Q: What does r2SCAN give for Mo1 Nb2 Ni1 in P4/mmm, No. 123?
A: The Θ_D (elastic) is 345.7 K.

Q: What does LDA give for KFeSe2 in C2/c?
A: The calculated band gap is 0.3 eV.

Task: estimate the HSE06+D3(BJ) result for C12H8AgN5O3 in C2, No. 5 (at 4.5 GPa) (remark: doubtful).
Answer: hole conductivity effective mass (directional harmonic mean) 3.958 m0

Q: What does rVV10 give for C52H46Se4 in P-1, No. 2 (remark: doubtful)?
A: The conduction-band effective mass is 5.82 m0.